{"formula": "monoclinic HfO₂", "case": "sulfur replacing oxygen next to tin replacing hafnium", "xc": "PBE0", "remark": "S_O–Sn_Hf(+8) has rearranged away from the named sites; the host may rearrange around S_O–Sn_Hf(+8); S_O–Sn_Hf(+8) may not be converged; S_O(+8) may not be converged; a level of S_O–Sn_Hf may be missing", "association energy (S(O)[8+] + Sn(Hf)[0] → (S(O)-Sn(Hf))[8+], positive = bound) [eV]": 0.03}